Relaxed structures from a DFT study of Sc on Si's site at the Si core of the basal 90° Shockley partial in SiC (P63mc)

They can include metastable forms and reference structures, such as a clean host or a free molecule. Learned potentials proposed many of the starting structures, and made any amorphous part.

The defect in the dipole's cell (C448ScSi447, charge -1), relaxed in r2SCAN:
896
Lattice="19.5304 -20.1947 -1.4829 17.7455 20.1947 1.5496 0 0 12.3107" pbc="T T T"
C 7.011 -2.981 -0.082
Si 5.333 -2.255 -0.097
C 19.117 -17.965 -0.007
Si 20.908 -17.344 -0.017
C 15.701 -15.414 0.016
C 20.992 -15.449 0.003
Si 17.471 -14.797 0.012
Si 22.781 -14.827 0.004
C 17.505 -12.902 0.025
C 22.818 -12.922 0.026
Si 15.741 -12.271 0.028
Si 21.044 -12.286 0.026
Si 26.39 -12.314 0.045
C 10.428 -10.416 0.029
C 15.738 -10.39 0.04
C 21.052 -10.391 0.04
C 26.398 -10.398 0.049
Si 13.963 -9.777 0.039
Si 19.271 -9.758 0.043
Si 24.616 -9.751 0.045
C 8.646 -7.954 0.007
Si 10.418 -7.359 0.039
C 31.793 -5.282 0.029
Si 6.933 -4.855 -0.03
C 33.724 -2.808 0.015
C 13.939 -7.897 0.053
C 19.246 -7.862 0.055
C 24.607 -7.838 0.053
C 29.967 -7.818 0.053
Si 15.694 -7.257 0.059
Si 21.017 -7.232 0.056
Si 26.389 -7.186 0.056
C 10.409 -5.509 0.062
C 15.64 -5.373 0.078
C 20.96 -5.342 0.067
C 26.363 -5.274 0.062
Si 12.136 -4.819 0.081
Si 17.388 -4.726 0.076
Si 22.728 -4.697 0.067
Si 28.153 -4.595 0.067
C 12.081 -2.933 0.126
C 17.272 -2.834 0.092
C 22.608 -2.806 0.076
C 28.103 -2.654 0.087
Si 15.478 -2.217 0.109
Si 20.785 -2.188 0.08
Si 26.179 -2.104 0.088
Si 31.959 -2.106 0.054
C 15.252 -0.332 0.135
C 20.562 -0.306 0.088
C 25.814 -0.251 0.089
C 32.294 -0.284 0.103
Si 18.764 0.322 0.096
Si 24.036 0.352 0.075
Si 10.318 -2.408 0.154
Si 13.427 0.28 0.188
Si 28.705 0.596 0.266
C 9.897 -0.574 0.451
C 8.309 -0.56 1.103
Si 7.889 -2.393 1.444
C 2.936 -0.318 1.429
Si 4.761 0.292 1.375
C 4.944 2.184 1.439
Si 6.781 2.768 1.442
Si 18.259 -17.329 1.536
C 23.663 -15.471 1.539
C 18.339 -15.436 1.548
Si 20.117 -14.81 1.546
Si 7.765 -7.353 1.54
C 7.777 -5.497 1.523
C 4.438 -2.877 1.455
Si 2.713 -2.213 1.463
C 34.911 -0.281 1.541
Si 36.697 0.336 1.534
C 6.824 4.676 1.496
Si 10.428 10.445 1.543
C 15.798 12.313 1.536
C 21.099 12.281 1.537
Si 17.582 12.935 1.533
Si 22.87 12.884 1.537
Si 12.231 12.998 1.527
C 17.642 14.826 1.516
C 22.907 14.761 1.516
Si 14.09 15.499 1.515
Si 19.432 15.453 1.509
C 19.554 17.35 1.481
Si 17.809 18 1.489
Si 14.844 -14.768 1.556
C 14.863 -12.884 1.566
C 20.156 -12.911 1.562
C 25.491 -12.946 1.578
Si 13.096 -12.266 1.568
Si 18.387 -12.28 1.566
Si 23.714 -12.296 1.569
C 13.09 -10.399 1.577
C 18.389 -10.391 1.579
C 23.724 -10.391 1.581
Si 11.313 -9.807 1.571
Si 16.614 -9.762 1.581
Si 21.94 -9.756 1.581
Si 27.29 -9.747 1.591
C 11.3 -7.944 1.579
C 16.585 -7.872 1.595
C 21.922 -7.853 1.593
C 27.292 -7.822 1.593
Si 13.051 -7.297 1.593
Si 18.348 -7.241 1.597
Si 23.7 -7.214 1.594
Si 29.076 -7.171 1.595
C 13.015 -5.423 1.616
C 18.289 -5.354 1.611
C 23.653 -5.318 1.603
C 29.087 -5.245 1.592
Si 9.54 -4.919 1.602
Si 14.748 -4.751 1.621
Si 20.048 -4.714 1.609
Si 25.431 -4.655 1.606
Si 30.919 -4.654 1.586
C 14.648 -2.858 1.647
C 19.927 -2.822 1.62
C 25.325 -2.763 1.621
C 30.997 -2.767 1.581
Si 18.121 -2.201 1.63
Si 23.476 -2.16 1.617
Si 34.668 -2.171 1.551
Si 29.213 -2.058 1.582
C 17.915 -0.315 1.64
C 23.212 -0.284 1.618
C 29.715 -0.217 1.562
Si 21.419 0.334 1.62
Si 31.475 0.387 1.575
Si 26.682 0.532 1.616
C 10.511 2.086 1.646
C 15.938 2.203 1.634
C 21.254 2.226 1.607
C 31.61 2.287 1.569
C 26.446 2.392 1.602
Si 12.305 2.771 1.64
Si 17.703 2.837 1.618
Si 23 2.865 1.599
Si 33.378 2.888 1.556
Si 28.182 3.037 1.59
C 12.239 4.674 1.599
C 17.616 4.727 1.595
C 22.928 4.752 1.585
C 28.188 4.882 1.577
Si 8.629 5.289 1.56
Si 14.022 5.334 1.595
Si 19.383 5.363 1.588
Si 24.677 5.411 1.578
Si 29.958 5.464 1.576
C 8.638 7.221 1.554
C 13.993 7.243 1.574
C 19.341 7.257 1.573
C 24.649 7.288 1.571
C 29.957 7.333 1.58
Si 12.205 7.869 1.567
Si 17.56 7.881 1.571
Si 22.875 7.885 1.57
Si 28.182 7.919 1.576
C 12.205 9.783 1.551
C 17.55 9.772 1.555
C 22.858 9.76 1.56
Si 15.776 10.412 1.552
Si 21.09 10.393 1.554
Si 26.397 10.376 1.567
C 9.556 -3.088 1.665
Si 12.865 -2.259 1.673
Si 16.104 0.31 1.663
C 12.576 -0.376 1.755
Si 10.705 0.186 1.889
Si 7.492 0.206 2.752
C 5.622 -0.361 2.885
Si 6.933 -4.855 3.048
C 7.011 -2.981 2.996
Si 5.332 -2.255 2.981
Si 2.08 0.321 2.98
C 7.689 2.105 2.971
C 2.25 2.214 3
Si 4.061 2.826 2.987
Si 5.934 5.333 3.037
Si 22.068 15.421 3.046
C 16.895 17.366 3.033
C 19.118 -17.966 3.073
Si 20.91 -17.344 3.062
C 15.702 -15.415 3.092
C 20.992 -15.449 3.081
Si 17.472 -14.797 3.09
Si 22.781 -14.827 3.082
C 17.505 -12.902 3.103
C 22.818 -12.921 3.103
Si 15.741 -12.272 3.106
Si 21.044 -12.286 3.104
Si 26.39 -12.314 3.123
C 10.429 -10.414 3.108
C 15.737 -10.391 3.118
C 21.052 -10.391 3.118
C 26.399 -10.398 3.127
Si 13.964 -9.775 3.118
Si 19.272 -9.759 3.12
Si 24.618 -9.748 3.123
C 8.646 -7.954 3.085
C 13.939 -7.897 3.131
C 19.246 -7.862 3.133
C 24.612 -7.832 3.131
C 29.972 -7.827 3.133
Si 10.418 -7.359 3.117
Si 15.694 -7.257 3.137
Si 21.018 -7.231 3.133
Si 26.396 -7.177 3.133
C 10.409 -5.509 3.139
C 20.961 -5.34 3.145
C 26.379 -5.258 3.138
C 31.812 -5.319 3.121
Si 22.73 -4.694 3.144
Si 28.178 -4.571 3.128
C 33.745 -2.809 3.099
C 28.173 -2.598 3.12
Si 26.215 -2.067 3.145
Si 31.98 -2.138 3.107
C 32.297 -0.258 3.104
Si 34.072 0.351 3.085
Si 28.85 0.537 3.097
C 34.227 2.246 3.094
C 23.873 2.251 3.14
C 29.041 2.41 3.104
Si 9.546 2.693 3.138
Si 20.363 2.848 3.145
Si 25.583 2.954 3.136
Si 30.789 2.955 3.101
C 9.531 4.628 3.117
C 14.937 4.712 3.138
C 20.28 4.735 3.128
C 25.552 4.824 3.123
C 30.826 4.833 3.109
Si 11.323 5.299 3.129
Si 16.712 5.355 3.131
Si 22.038 5.374 3.123
Si 27.305 5.468 3.114
C 11.312 7.223 3.108
C 16.672 7.254 3.113
C 21.999 7.262 3.111
C 27.296 7.33 3.115
Si 9.532 7.868 3.093
Si 14.885 7.877 3.11
Si 20.223 7.88 3.109
Si 25.522 7.906 3.111
C 9.537 9.79 3.082
C 14.88 9.777 3.093
C 20.208 9.765 3.095
C 25.51 9.769 3.105
Si 13.103 10.426 3.086
Si 18.438 10.404 3.091
Si 23.738 10.381 3.097
C 13.121 12.341 3.07
C 18.456 12.3 3.075
C 23.737 12.256 3.081
Si 20.233 12.918 3.072
Si 14.916 12.952 3.071
C 14.97 14.846 3.056
C 20.288 14.806 3.052
Si 16.774 15.471 3.052
C 15.64 -5.373 3.155
Si 12.136 -4.819 3.159
Si 17.387 -4.726 3.154
C 12.081 -2.933 3.203
C 17.271 -2.834 3.169
C 22.61 -2.802 3.155
Si 10.318 -2.408 3.232
Si 15.478 -2.217 3.187
Si 20.788 -2.188 3.158
C 15.252 -0.332 3.212
C 20.576 -0.305 3.163
C 25.84 -0.23 3.165
Si 18.77 0.322 3.173
Si 24.057 0.354 3.157
C 13.246 2.172 3.191
C 18.607 2.215 3.157
Si 15.021 2.82 3.17
Si 13.426 0.28 3.265
C 9.896 -0.575 3.529
C 8.309 -0.56 4.181
C 4.437 -2.877 4.533
Si 7.889 -2.393 4.521
Si 2.713 -2.213 4.542
C 2.938 -0.318 4.509
Si 4.762 0.292 4.455
C 4.944 2.183 4.517
Si 6.781 2.768 4.52
Si 18.255 -17.33 4.615
C 23.663 -15.471 4.616
C 18.338 -15.437 4.626
Si 14.841 -14.772 4.632
Si 20.116 -14.811 4.624
C 14.861 -12.887 4.642
C 20.155 -12.911 4.64
Si 13.095 -12.268 4.644
Si 18.386 -12.281 4.644
Si 23.714 -12.295 4.646
Si 11.313 -9.807 4.65
Si 7.765 -7.354 4.617
C 7.778 -5.497 4.601
C 31.013 -2.765 4.646
Si 34.675 -2.178 4.637
Si 29.231 -2.039 4.635
C 34.908 -0.288 4.628
C 29.737 -0.201 4.576
Si 36.7 0.335 4.616
Si 31.474 0.394 4.613
C 31.61 2.288 4.634
Si 33.378 2.889 4.633
Si 28.18 3.024 4.636
C 6.825 4.677 4.574
C 28.188 4.876 4.646
Si 8.63 5.289 4.638
Si 29.957 5.457 4.645
C 8.639 7.22 4.632
Si 12.206 7.869 4.644
Si 17.561 7.881 4.649
Si 22.872 7.889 4.649
C 12.207 9.782 4.628
C 17.55 9.772 4.633
C 22.856 9.763 4.637
Si 10.429 10.441 4.622
Si 15.776 10.412 4.629
Si 21.089 10.394 4.632
Si 26.396 10.376 4.645
C 15.797 12.313 4.614
C 21.098 12.282 4.615
Si 17.582 12.934 4.611
Si 22.87 12.884 4.615
Si 12.24 12.979 4.613
C 17.641 14.826 4.594
C 22.907 14.761 4.593
Si 14.099 15.491 4.597
Si 19.432 15.453 4.587
C 19.556 17.349 4.559
Si 17.811 17.999 4.567
C 18.022 19.894 4.554
C 25.491 -12.946 4.655
C 13.089 -10.4 4.653
C 18.389 -10.391 4.656
C 23.725 -10.39 4.658
Si 16.613 -9.762 4.659
Si 21.941 -9.754 4.659
Si 27.291 -9.747 4.668
C 11.3 -7.945 4.657
C 16.585 -7.872 4.673
C 21.924 -7.851 4.67
C 27.294 -7.821 4.67
Si 13.051 -7.297 4.671
Si 18.348 -7.241 4.674
Si 23.703 -7.209 4.67
Si 29.078 -7.169 4.669
C 13.015 -5.423 4.694
C 18.289 -5.354 4.688
C 23.659 -5.312 4.679
C 29.092 -5.238 4.663
Si 9.54 -4.919 4.68
Si 14.748 -4.751 4.698
Si 20.047 -4.714 4.686
Si 30.927 -4.657 4.659
Si 25.441 -4.643 4.677
C 9.556 -3.088 4.743
C 14.647 -2.858 4.725
C 19.925 -2.822 4.695
C 25.347 -2.746 4.686
Si 18.12 -2.201 4.706
Si 23.487 -2.156 4.689
C 17.916 -0.315 4.715
C 23.224 -0.28 4.702
Si 16.105 0.31 4.739
Si 21.425 0.336 4.7
Si 26.709 0.523 4.728
C 10.511 2.086 4.724
C 15.939 2.204 4.712
C 21.252 2.227 4.686
C 26.446 2.384 4.671
Si 12.305 2.771 4.718
Si 17.704 2.837 4.695
Si 22.995 2.867 4.676
C 12.239 4.674 4.676
C 17.617 4.727 4.672
C 22.926 4.755 4.664
Si 14.023 5.334 4.672
Si 19.384 5.363 4.666
Si 24.67 5.424 4.658
C 13.993 7.242 4.651
C 19.342 7.257 4.65
C 24.645 7.297 4.652
C 29.958 7.328 4.654
Si 28.183 7.922 4.654
Si 12.865 -2.259 4.751
C 12.576 -0.376 4.832
Si 10.705 0.186 4.966
Si 7.493 0.206 5.83
C 5.623 -0.361 5.964
Si 28.855 0.538 6.011
C 7.689 2.105 6.049
Si 20.906 -17.345 6.14
Si 6.933 -4.855 6.125
C 7.011 -2.981 6.074
Si 5.333 -2.255 6.059
C 32.274 -0.257 6.143
Si 2.079 0.321 6.059
C 2.25 2.214 6.079
Si 4.061 2.826 6.066
Si 5.934 5.332 6.115
C 14.974 14.844 6.139
C 20.287 14.806 6.131
Si 22.068 15.421 6.124
Si 16.777 15.469 6.132
C 16.901 17.364 6.114
C 19.113 -17.966 6.151
C 15.697 -15.417 6.168
C 20.991 -15.45 6.158
Si 17.468 -14.799 6.168
Si 22.78 -14.827 6.159
C 17.504 -12.903 6.18
C 22.818 -12.922 6.18
Si 15.739 -12.273 6.184
Si 21.044 -12.286 6.181
Si 26.39 -12.314 6.201
C 10.428 -10.417 6.186
C 15.737 -10.392 6.195
C 21.052 -10.391 6.194
C 26.398 -10.398 6.203
Si 13.963 -9.777 6.196
Si 19.272 -9.758 6.197
Si 24.618 -9.749 6.2
C 8.646 -7.955 6.162
C 13.939 -7.898 6.209
C 19.247 -7.862 6.21
C 24.612 -7.833 6.207
C 29.971 -7.826 6.209
Si 10.418 -7.359 6.195
Si 15.693 -7.257 6.214
Si 21.018 -7.231 6.21
Si 26.396 -7.179 6.208
C 10.409 -5.509 6.217
C 15.64 -5.373 6.233
C 20.96 -5.34 6.221
C 26.378 -5.261 6.211
C 31.811 -5.317 6.2
Si 12.136 -4.819 6.237
Si 17.387 -4.726 6.231
Si 22.729 -4.694 6.218
Si 28.176 -4.575 6.196
C 17.271 -2.834 6.246
C 22.607 -2.802 6.223
C 33.74 -2.808 6.182
C 28.169 -2.603 6.178
Si 20.786 -2.188 6.231
Si 26.218 -2.072 6.223
Si 31.973 -2.138 6.176
C 20.57 -0.305 6.237
Si 18.768 0.322 6.248
Si 24.053 0.361 6.246
Si 34.059 0.351 6.167
C 18.607 2.215 6.235
C 34.222 2.246 6.169
C 23.871 2.254 6.219
C 29.024 2.398 6.166
Si 9.546 2.693 6.216
Si 15.021 2.82 6.247
Si 20.362 2.848 6.224
Si 30.782 2.95 6.17
Si 25.578 2.96 6.201
C 9.531 4.628 6.195
C 14.937 4.712 6.216
C 20.279 4.735 6.207
C 25.551 4.827 6.196
C 30.82 4.827 6.179
Si 11.323 5.3 6.206
Si 16.713 5.354 6.208
Si 22.038 5.375 6.202
Si 27.306 5.465 6.185
C 11.313 7.223 6.186
C 16.673 7.253 6.19
C 21.999 7.263 6.19
C 27.297 7.327 6.191
Si 9.532 7.867 6.171
Si 14.887 7.876 6.188
Si 20.223 7.881 6.187
Si 25.522 7.905 6.191
C 9.537 9.788 6.161
C 14.882 9.775 6.172
C 20.207 9.765 6.173
C 25.51 9.768 6.184
Si 13.105 10.421 6.167
Si 18.438 10.404 6.17
Si 23.738 10.381 6.175
C 13.125 12.33 6.155
C 18.455 12.3 6.153
C 23.737 12.256 6.158
Si 20.232 12.918 6.15
Si 14.918 12.95 6.152
C 12.081 -2.933 6.281
Si 10.318 -2.408 6.31
Si 15.478 -2.217 6.264
C 15.252 -0.332 6.289
C 25.848 -0.221 6.274
Si 13.426 0.28 6.343
C 13.246 2.173 6.268
C 9.897 -0.574 6.607
C 8.31 -0.56 7.259
Si 4.761 0.292 7.532
C 4.438 -2.877 7.611
Si 7.889 -2.393 7.599
Si 2.713 -2.213 7.62
C 2.937 -0.318 7.587
C 29.64 -0.212 7.613
C 4.944 2.183 7.595
Si 6.781 2.768 7.598
C 19.555 17.349 7.64
C 18.019 19.894 7.636
Si 18.244 -17.331 7.692
C 23.662 -15.471 7.694
C 18.336 -15.436 7.703
Si 14.841 -14.772 7.712
Si 20.115 -14.811 7.7
C 14.861 -12.886 7.72
C 20.156 -12.911 7.717
C 25.491 -12.946 7.733
Si 13.094 -12.272 7.722
Si 18.387 -12.279 7.72
Si 23.714 -12.296 7.724
C 13.088 -10.404 7.732
C 18.39 -10.39 7.733
C 23.724 -10.391 7.735
Si 11.313 -9.809 7.727
Si 16.613 -9.762 7.736
Si 21.94 -9.756 7.736
Si 27.29 -9.748 7.745
C 11.3 -7.946 7.735
C 21.922 -7.853 7.747
C 27.291 -7.823 7.747
Si 7.765 -7.354 7.695
Si 13.051 -7.298 7.749
Si 23.7 -7.214 7.747
Si 29.075 -7.171 7.744
C 7.778 -5.497 7.679
C 29.084 -5.245 7.736
Si 25.43 -4.656 7.748
Si 30.915 -4.653 7.732
C 25.321 -2.763 7.746
C 30.986 -2.764 7.713
Si 34.661 -2.17 7.722
Si 29.198 -2.065 7.699
C 34.894 -0.281 7.711
Si 36.688 0.336 7.696
Si 31.434 0.387 7.663
C 31.598 2.284 7.699
C 26.429 2.399 7.744
Si 33.369 2.885 7.709
Si 28.175 3.024 7.701
C 6.824 4.676 7.652
C 22.927 4.754 7.744
C 28.186 4.87 7.718
Si 8.63 5.289 7.716
Si 14.023 5.334 7.75
Si 19.383 5.363 7.744
Si 24.675 5.413 7.741
Si 29.956 5.458 7.718
C 8.639 7.22 7.71
C 13.993 7.242 7.729
C 19.341 7.257 7.728
C 24.648 7.289 7.733
C 29.956 7.328 7.728
Si 12.206 7.869 7.723
Si 17.56 7.881 7.727
Si 22.874 7.886 7.728
Si 28.182 7.918 7.731
C 12.207 9.782 7.709
C 17.55 9.772 7.712
C 22.857 9.76 7.715
Si 10.429 10.441 7.699
Si 15.775 10.412 7.708
Si 21.09 10.393 7.71
Si 26.397 10.376 7.723
C 15.796 12.314 7.695
C 21.099 12.281 7.692
Si 17.581 12.935 7.691
Si 22.87 12.884 7.693
Si 12.239 12.98 7.692
C 17.641 14.826 7.675
C 22.907 14.761 7.671
Si 14.097 15.493 7.678
Si 19.432 15.453 7.666
Si 17.81 17.999 7.65
C 16.585 -7.872 7.75
Si 18.348 -7.242 7.751
C 13.015 -5.423 7.772
C 18.289 -5.354 7.766
C 23.652 -5.318 7.754
Si 9.54 -4.919 7.757
Si 14.748 -4.751 7.776
Si 20.048 -4.714 7.763
C 9.556 -3.088 7.82
C 14.648 -2.858 7.803
C 19.926 -2.822 7.772
Si 12.865 -2.259 7.829
Si 18.12 -2.201 7.783
Si 23.469 -2.161 7.76
C 17.914 -0.315 7.792
C 23.201 -0.284 7.777
Si 16.104 0.31 7.817
Si 21.41 0.335 7.776
C 10.512 2.086 7.801
C 15.938 2.204 7.789
C 21.252 2.227 7.765
Si 12.305 2.771 7.796
Si 17.703 2.838 7.773
Si 22.996 2.869 7.758
C 12.239 4.674 7.754
C 17.617 4.727 7.75
C 12.576 -0.376 7.91
Si 26.584 0.543 7.857
Si 10.705 0.186 8.044
Si 7.493 0.206 8.907
C 5.623 -0.361 9.041
Si 28.679 0.577 8.978
Si 5.333 -2.255 9.137
C 32.246 -0.279 9.147
Si 2.076 0.322 9.136
C 7.689 2.105 9.127
Si 4.059 2.826 9.143
C 19.109 -17.966 9.226
Si 20.904 -17.345 9.216
C 15.711 -15.399 9.248
C 20.99 -15.45 9.236
Si 17.473 -14.79 9.245
Si 22.78 -14.828 9.237
C 8.646 -7.955 9.24
Si 6.933 -4.855 9.203
C 7.011 -2.981 9.151
C 28.098 -2.653 9.223
Si 31.946 -2.106 9.233
Si 34.001 0.358 9.246
C 2.248 2.214 9.156
C 34.209 2.25 9.248
C 29.026 2.385 9.236
C 30.814 4.832 9.248
Si 5.933 5.332 9.193
Si 9.532 7.868 9.249
C 9.537 9.79 9.239
C 14.88 9.777 9.25
Si 13.102 10.427 9.248
Si 18.438 10.404 9.247
C 13.12 12.342 9.24
C 18.456 12.3 9.231
C 23.738 12.254 9.236
Si 20.233 12.917 9.228
Si 14.916 12.954 9.233
C 14.968 14.848 9.222
C 20.288 14.806 9.209
Si 22.068 15.421 9.202
Si 16.772 15.472 9.212
C 16.891 17.368 9.195
C 17.509 -12.896 9.258
C 22.818 -12.922 9.258
Si 15.741 -12.273 9.261
Si 21.044 -12.287 9.259
Si 26.39 -12.314 9.278
C 10.429 -10.419 9.263
C 15.737 -10.391 9.272
C 21.051 -10.391 9.272
C 26.398 -10.398 9.281
Si 13.963 -9.778 9.273
Si 19.271 -9.759 9.275
Si 24.616 -9.751 9.277
C 13.939 -7.898 9.286
C 19.246 -7.862 9.288
C 24.607 -7.838 9.285
C 29.967 -7.818 9.289
Si 10.418 -7.359 9.272
Si 15.693 -7.257 9.292
Si 21.017 -7.232 9.288
Si 26.389 -7.186 9.285
C 10.409 -5.509 9.295
C 15.64 -5.373 9.31
C 20.959 -5.341 9.299
C 26.362 -5.274 9.286
C 31.791 -5.28 9.291
Si 12.136 -4.819 9.314
Si 17.388 -4.726 9.309
Si 22.728 -4.697 9.296
Si 28.151 -4.596 9.262
C 17.272 -2.834 9.324
C 22.607 -2.805 9.303
C 33.716 -2.804 9.266
Si 15.478 -2.217 9.342
Si 20.784 -2.188 9.311
Si 26.172 -2.109 9.28
C 20.561 -0.305 9.316
C 25.776 -0.254 9.344
Si 18.763 0.322 9.326
Si 24.01 0.355 9.327
C 13.246 2.172 9.346
C 18.605 2.215 9.313
C 23.874 2.251 9.303
Si 9.546 2.693 9.293
Si 15.02 2.82 9.325
Si 20.36 2.848 9.302
Si 25.592 2.937 9.298
Si 30.797 2.953 9.253
C 9.531 4.628 9.272
C 14.937 4.712 9.293
C 20.278 4.735 9.285
C 25.558 4.807 9.288
Si 11.323 5.299 9.284
Si 16.712 5.355 9.286
Si 22.037 5.375 9.28
Si 27.313 5.45 9.269
C 11.312 7.223 9.264
C 16.672 7.254 9.268
C 21.998 7.262 9.268
C 27.3 7.316 9.27
Si 14.885 7.877 9.265
Si 20.223 7.881 9.265
Si 25.525 7.902 9.269
C 20.208 9.765 9.251
C 25.512 9.766 9.262
Si 23.739 10.38 9.253
C 12.081 -2.933 9.359
Si 10.318 -2.408 9.387
C 15.252 -0.332 9.367
Si 13.427 0.28 9.42
C 9.897 -0.574 9.684
C 8.31 -0.56 10.336
Si 4.761 0.292 10.609
C 4.438 -2.877 10.688
Si 7.889 -2.393 10.676
Si 2.713 -2.213 10.696
C 2.937 -0.318 10.663
C 4.944 2.183 10.672
Si 6.781 2.768 10.675
C 6.824 4.676 10.729
C 22.907 14.761 10.749
Si 19.432 15.453 10.743
C 19.554 17.35 10.716
Si 17.808 18 10.726
C 18.014 19.894 10.712
Si 18.249 -17.33 10.769
C 23.663 -15.471 10.771
C 18.339 -15.435 10.781
Si 14.844 -14.768 10.788
Si 20.116 -14.811 10.779
C 14.863 -12.883 10.8
C 20.156 -12.911 10.795
C 25.491 -12.946 10.81
Si 13.095 -12.271 10.8
Si 18.388 -12.278 10.799
Si 23.714 -12.297 10.802
C 13.089 -10.403 10.808
C 18.39 -10.389 10.812
C 23.723 -10.393 10.813
Si 11.313 -9.808 10.804
Si 16.613 -9.762 10.814
Si 21.94 -9.757 10.814
Si 27.289 -9.747 10.823
C 11.3 -7.945 10.812
C 16.585 -7.872 10.828
C 21.921 -7.854 10.825
C 27.29 -7.82 10.825
Si 7.765 -7.354 10.772
Si 13.051 -7.298 10.826
Si 18.348 -7.242 10.829
Si 23.698 -7.216 10.826
Si 29.072 -7.162 10.825
C 7.778 -5.497 10.756
C 13.015 -5.423 10.849
C 18.289 -5.354 10.844
C 23.651 -5.32 10.834
C 29.066 -5.223 10.82
Si 9.54 -4.919 10.835
Si 20.048 -4.714 10.841
Si 25.431 -4.662 10.833
Si 30.874 -4.586 10.815
C 25.328 -2.767 10.84
C 30.883 -2.598 10.805
Si 23.467 -2.164 10.846
Si 34.658 -2.171 10.791
Si 28.924 -2.053 10.807
C 34.876 -0.283 10.775
C 28.569 -0.169 10.78
Sc 31.025 0.301 10.807
Si 36.678 0.336 10.767
C 21.249 2.226 10.842
C 26.487 2.29 10.826
C 31.611 2.39 10.794
Si 22.993 2.868 10.837
Si 33.36 2.9 10.79
Si 28.197 2.983 10.802
C 12.239 4.674 10.832
C 17.616 4.727 10.828
C 22.926 4.754 10.821
C 28.191 4.841 10.803
Si 8.629 5.289 10.793
Si 14.022 5.334 10.828
Si 19.383 5.363 10.822
Si 24.674 5.415 10.817
Si 29.959 5.445 10.803
C 8.638 7.221 10.787
C 13.992 7.243 10.807
C 19.34 7.257 10.806
C 24.647 7.289 10.808
C 29.957 7.319 10.809
Si 12.205 7.869 10.801
Si 17.56 7.881 10.804
Si 22.873 7.886 10.805
Si 28.184 7.915 10.809
C 12.205 9.783 10.786
C 17.55 9.772 10.789
C 22.858 9.76 10.793
Si 10.428 10.445 10.778
Si 15.776 10.412 10.786
Si 21.09 10.393 10.787
Si 26.398 10.375 10.8
C 15.798 12.313 10.771
C 21.099 12.281 10.77
Si 17.582 12.935 10.768
Si 22.871 12.883 10.77
Si 12.231 12.999 10.778
C 17.641 14.827 10.752
Si 14.087 15.502 10.759
Si 14.749 -4.751 10.854
C 9.556 -3.088 10.898
C 14.648 -2.858 10.88
C 19.926 -2.822 10.851
Si 12.865 -2.259 10.906
Si 18.12 -2.2 10.862
C 17.913 -0.315 10.871
C 23.182 -0.289 10.858
Si 16.104 0.31 10.895
Si 21.401 0.333 10.856
Si 26.629 0.399 10.86
C 10.512 2.086 10.879
C 15.938 2.203 10.867
Si 12.305 2.771 10.873
Si 17.702 2.838 10.851
C 12.576 -0.376 10.988
Si 10.705 0.186 11.122
Si 7.493 0.206 11.985
C 5.623 -0.361 12.118
Si 2.076 0.322 12.21
C 7.689 2.105 12.204
C 2.248 2.214 12.232
Si 4.059 2.826 12.22
Si 34.027 0.357 12.316
C 34.218 2.251 12.325
Si 30.804 2.964 12.335
C 9.531 4.628 12.35
C 25.561 4.802 12.345
Si 5.933 5.332 12.27
Si 27.313 5.452 12.343
C 11.312 7.223 12.341
C 16.672 7.254 12.346
C 21.998 7.262 12.345
C 27.3 7.317 12.345
Si 9.532 7.868 12.327
Si 14.885 7.877 12.343
Si 20.223 7.88 12.342
Si 25.525 7.903 12.344
C 9.536 9.791 12.316
C 14.88 9.777 12.327
C 20.208 9.765 12.328
C 25.512 9.766 12.339
Si 13.102 10.426 12.322
Si 18.439 10.404 12.325
Si 23.739 10.38 12.33
C 13.121 12.34 12.31
C 18.457 12.3 12.308
C 23.738 12.255 12.314
Si 20.233 12.917 12.305
Si 14.917 12.953 12.307
C 14.969 14.845 12.293
C 20.288 14.806 12.286
Si 22.068 15.421 12.279
Si 16.772 15.472 12.287
C 16.889 17.368 12.268
C 13.246 2.172 12.424
C 18.605 2.215 12.391
C 23.88 2.247 12.369
C 29.037 2.408 12.356
Si 9.546 2.693 12.371
Si 15.02 2.82 12.403
Si 20.36 2.848 12.38
Si 25.601 2.927 12.363
C 14.937 4.712 12.371
C 20.278 4.735 12.363
C 30.819 4.841 12.354
Si 11.322 5.299 12.362
Si 16.712 5.355 12.364
Si 22.037 5.375 12.357
C 18.014 19.895 13.782
